Computed values

FeCeB4 (space group #55), (211) facet | r2SCAN | r2SCAN molecular adsorption energy of NH3: -0.85 eV
Ta2N (space group #162), (20-21) facet | r2SCAN | specific surface energy: 2.95 J/m2